Computed values

[HSE03] HfZrTiSiO8 (I-4m2, No. 119), +1% biaxial strain in the (110) plane: theoretical minimum direct energy gap = 5.010 eV
[DFT-HSE06] ordered Sc0.875Al0.125N (Fmm2, No. 42): theoretical minimum direct energy gap = 2.482 eV
[DFT-PBEsol] Ba2TiSnO6 (P4/mmm), +1% biaxial strain in the (100) plane: theoretical minimum direct energy gap = 2.796 eV
[WC] SrPbHf2O6 (Pmm2, No. 25): theoretical minimum direct energy gap = 3.280 eV